- Pt(111), with a quarter layer of O in fcc hollows (2×2), surface Pt atom (bonded to 9 Pt, and to Ru of the adsorbate; 1.2 Å below the adsorbate-free surface's top heavy atom; one of 2 alike) beside the adsorbed product of the step RuCp2 → Ru(C5H5)* + C5H5*, coverage 0.94 per nm²: r2SCAN ΔSCF on r2SCAN+rVV10 geometries (remark: its lab check passed, but had no case like this; the program warned about the relaxation's electronic state; the product may have lower forms) Pt 4f7/2 BE (vs. EF, one-point calibration to experiment) 70.93 eV, Pt 4f7/2 binding energy shift relative to the substrate peak -0.13 eV, initial-state contribution to the Pt 4f7/2 core-level shift relative to the substrate peak -0.29 eV, final-state relaxation term in BE(Pt 4f7/2) − BE(substrate Pt 4f7/2) 0.16 eV